Calculated properties

Task: estimate the DFT (r2SCAN) result for MnP-type rhodium germanide.
Answer: superconducting temperature at other mu star (0.10) 3.1 K and superconducting temperature at other mu star (0.16) 1.4 K